1. potassium gold germanide K3AuGe4 [Pmmn], neutral gold on the germanium site (Au_Ge) (site 2 of 2), 32-atom supercell: r²SCAN total magnetization of the cell 1.002 Bohr magnetons, largest on-site spin moment 0.112 Bohr magnetons
2. ordered BiSbTe2.75Se0.25 [Pm]: RPBE+D3 (remark: doubtful: it includes the strain energy of another functional's geometry) mixing energy relative to BiSbTe3 and BiSbSe3 in the C2/m structure 6.437 meV atom⁻¹
3. Co-Ni compound CoNi [R-3m]: r²SCAN lattice constant a 2.453 angstrom, lattice parameter c 12.20 angstrom
4. ordered SnGe0.5Si1.5N4 [Pm], neutral vacancy on the tin sublattice (V_Sn) (site 2 of 2), 28-atom supercell: AM05 total magnetization of the cell 3.999 Bohr magnetons, largest on-site spin moment 0.569 Bohr magnetons
5. Zn2SSe [R3m]: HSE06@PBE theoretical largest energy gap near the Fermi level 2.578 eV, theoretical gap between the highest occupied and lowest unoccupied levels 2.578 eV
6. lithium carbide LiC [Immm], boron-on-carbon substitution (B_C), on 1 of 16 sublattice sites: HSE06@PBE (remark: doubtful) theoretical largest energy gap near the Fermi level 2.026 eV
7. Co2PtPd [Pmmm], (110) surface, 4.4 Å film: GGA-PBE net magnetization 1.19 μB per atom
8. HfCoNiSi2 [I-4m2]: PET-OMat-S (machine-learned potential) bulk modulus 179 GPa